formula & space group & case & theory & remark & result \\
\hline
orthorhombic GaLiSSe & I2$_1$2$_1$2$_1$, orthorhombic & - & HSE06 & doubtful: two programs disagree under PBEsol & shortest Ga–neighbor distance in the first coordination shell 2.299 Å \\
orthorhombic Ga$_3$AgSc$_2$ & Pmm2, orthorhombic & at 8 GPa & r2SCAN & doubtful: two programs disagree under PBEsol & shortest Ga–neighbor distance in the first coordination shell 2.461 Å; d$_{max}$ from Ga to its first coordination shell 2.507 Å \\